| Compound | Space group | Theory | Remark | Result |
|---|---|---|---|---|
| CaAg2SnO4 | C2/c | r2SCAN+rVV10 | - | shear modulus 30 GPa; Young's modulus 84 GPa |
| Ta7Rh23Pt10 | P-6m2 | PBEsol | - | density 16.09 g/cm³; energy above competing phases 54 meV/atom; states at Fermi level 0.91 per eV per atom |
| Mg2Cd8Be10Se15S5 | Pc | r2SCAN+rVV10 | - | volume 21.0 Å³/atom |
| BaCaNI | R3m | DD-r2SCANH with spin-orbit coupling | - | excess of the least direct gap over the band gap by DD-r2SCANH 0.17 eV |
| ScCoGa5 | P4/mmm | r2SCAN | - | net magnetic moment 0.00 μB/atom |
| Gd4SiO4(AsO4)3 | P-4m2 | r2SCAN | - | formation energy -2.67 eV/atom |
| CrSnAs2 | I212121 | HSE06+D3 | - | formation energy -0.10 eV/atom |
| Ti4N5 | Fmmm | r2SCAN | - | density 4.63 g/cm³; energy above competing phases 45 meV/atom; cohesive energy 6.47 eV/atom; states at Fermi level 0.24 per eV per atom |
| wurtzite-derived Mg2SbN3(100) slab | - | r2SCAN+rVV10 | - | ionization energy 5.07 eV |
| AgTaS3(021) slab | Cmcm | r2SCAN+rVV10 | perhaps lowered by a distortion | surface energy 0.52 J/m2 |
| Bi3(TeO6)(BO3) | P63 | r2SCAN | - | density 7.67 g/cm³; energy above competing phases -25 meV/atom; cohesive energy 4.47 eV/atom |
| Cs2SnWN4(100) slab | I-4 | r2SCAN+rVV10 | - | surface energy 1.00 J/m2 |